DFT results

We ran HSE06 on r²SCAN+rVV10 geometries on polar orthorhombic (Pca21) HfO2 with Sc on 6.25% of the cation sites and Nb on 6.25% of the cation sites (stress-free, one quasi-random Hf28Sc2Nb2O64 cell, uniform polarization reversal through the tetragonal structure) (remark: not checked against measurements) and found that its ferroelectric switching energy barrier is 70.1 meV per formula unit. We ran HSE06 on r²SCAN+rVV10 geometries on polar orthorhombic (space group No. 29) ZrO2 co-substituted with Y (12.5% of cation sites) and Ti (6.25% of cation sites) plus compensating O-site vacancies (3.12% of O sites) (zero pressure, single Zr26Y4Ti2O62 SQS realization, lowest switching path found with all atoms free to move independently, 32 f.u.) (remark: not checked against measurements; the polar phase is strongly distorted) and found that its ferroelectric switching energy barrier is 54.2 meV per formula unit. We ran HSE06 on r²SCAN+rVV10 geometries on Ce-doped polar orthorhombic Hf0.5Zr0.5O2 (Pca2₁) with Ce on 6.25% of cation sites ((001) film, -1% biaxial strain, Hf15Zr15Ce2O64 SQS cell, homogeneous polarization switching via the tetragonal phase) (remark: not checked against measurements) and found that its ferroelectric switching energy barrier is 49.0 meV per formula unit. When Gd,Ta-codoped polar orthorhombic ZrO2 (Pca2₁) with 12.5% Gd and 12.5% Ta on the cation sites (zero pressure, single Zr24Gd4Ta4O64 SQS realization, lowest switching path found with all atoms free to move independently, 32 f.u.) is calculated with HSE06 on r²SCAN+rVV10 geometries (remark: not checked against measurements; the saddle is unconfirmed), the ferroelectric switching energy barrier is 6.1 meV per formula unit. We ran HSE06 on r²SCAN+rVV10 geometries on Mg/Zr co-substituted wurtzite GaN with cation-site fractions of 12.5% Mg and 12.5% Zr (zero pressure, single Ga36Mg6Zr6N48 SQS realization, lowest switching path found with all atoms free to move independently, 48 f.u.) (remark: not checked against measurements) and found that its ferroelectric switching energy barrier is 80.7 meV per formula unit. We ran HSE06 on r²SCAN+rVV10 geometries on Sn-doped polar orthorhombic HfO2 (Pca2₁) with Sn on 18.8% of cation sites (zero stress, single Hf26Sn6O64 SQS, homogeneous polarization switching via Pbcm, O ions crossing the cation planes) (remark: not checked against measurements) and found that its ferroelectric switching energy barrier is 195.2 meV per formula unit. When wurtzite ZnO with Sr on 25% of the cation sites (stress-free, one quasi-random Zn36Sr12O48 cell, uniform polarization reversal through the layered hexagonal structure) is calculated with PBEsol (remark: not checked against measurements), the ferroelectric switching energy barrier is 137.6 meV per formula unit, the energy of the switched state referenced to the as-built state, dopants staying on the same sites is 9.3 meV per formula unit and the Ps = ΔP/2 along the c axis is 72.0 μC/cm². When Hf0.5Zr0.5O2:Y (Pca2₁, 6.25% cation-site substitution, 1.56% of O sites vacant for charge balance) (Hf15Zr15Y2O63 SQS (one configuration), (111) film strained biaxially by -1%, collective polarization reversal, anions crossing the cation planes, Pbcm-mediated) is calculated with r2SCAN (remark: not checked against measurements), the ferroelectric switching energy barrier is 153.4 meV per formula unit, the energy of the switched state referenced to the as-built state, dopants staying on the same sites is 6.8 meV per formula unit and the Ps = ΔP/2 along the c axis is 66.9 μC/cm². We ran PBEsol on wurtzite-structure AlN with 8.33% of its cation sites occupied by Lu ((0001) film, -2% biaxial strain, one Al44Lu4N48 SQS, lowest-barrier unconstrained switching path found, 48 f.u.) (remark: not checked against measurements) and found that its ferroelectric switching energy barrier is 82.5 meV per formula unit. We ran r²SCAN+rVV10 on polar orthorhombic (Pca21) HfO2 with Al on 6.25% of the cation sites and compensating vacancies on 1.56% of the O sites, with the dopants filling adjacent cation planes in turn, normal to the polar phase's c axis (stress-free, Hf30Al2O63 cell, lowest unconstrained path found for polarization reversal in 32 formula units) (remark: not checked against measurements) and found that its ferroelectric switching energy barrier is 55.5 meV per formula unit. When Hf0.5Zr0.5O2:Fe (Pca2₁, 12.5% cation-site substitution, 3.12% of O sites vacant for charge balance) (zero stress, single Hf14Zr14Fe4O62 SQS, homogeneous polarization switching via the tetragonal phase) is calculated with r²SCAN+rVV10 (remark: not checked against measurements), the ferroelectric switching energy barrier is 73.6 meV per formula unit, the energy of the switched state referenced to the as-built state, dopants staying on the same sites is 61.8 meV per formula unit and the Ps = ΔP/2 along the c axis is 42.7 μC/cm². We ran LDA on Sc- and F-doped o-HfO2 (Pca2₁), Sc on 3.12% of cation sites and F on 1.56% of anion sites (σ = 0, one Hf31ScO63F SQS supercell, coherent polarization reversal with polar/spacer layer exchange) (remark: not checked against measurements; another path to the same state is lower) and found that its ferroelectric switching energy barrier is 138.8 meV per formula unit. When Ca/Ta co-substituted wurtzite GaN with cation-site fractions of 4.17% Ca and 2.08% Ta (zero pressure, single Ga45Ca2TaN48 SQS realization, lowest switching path found with all atoms free to move independently, 48 f.u.) is calculated with LDA (remark: not checked against measurements), the ferroelectric switching energy barrier is 113.0 meV per formula unit. When polar orthorhombic (space group No. 29) HfO2 co-substituted with Gd (12.5% of cation sites) and Ge (6.25% of cation sites) plus compensating O-site vacancies (3.12% of O sites) (zero pressure, single Hf26Gd4Ge2O62 SQS realization, lowest switching path found with all atoms free to move independently, 32 f.u.) is calculated with HSE06 on r²SCAN+rVV10 geometries (remark: not checked against measurements), the ferroelectric switching energy barrier is 123.5 meV per formula unit. When wurtzite-structure GaN with 8.33% of its cation sites occupied by Gd ((0001) film, -1% biaxial strain, one Ga44Gd4N48 SQS, lowest-barrier unconstrained switching path found, 48 f.u.) is calculated with LDA (remark: not checked against measurements), the ferroelectric switching energy barrier is 103.3 meV per formula unit. We ran LDA on FE-phase ZrO2 (Pca21) with [Y] = 6.25% of cation sites, compensating [V_O] = 1.56% of O sites and the dopants filling consecutive cation c-planes one by one (stress-free Zr30Y2O63 supercell, uniform polarization switching with interchange of the polar and nonpolar layers) (remark: not checked against measurements) and found that its ferroelectric switching energy barrier is 29.4 meV per formula unit, its energy of the switched state referenced to the as-built state, dopants staying on the same sites is 17.8 meV per formula unit and its Ps = ΔP/2 along the c axis is 47.4 μC/cm².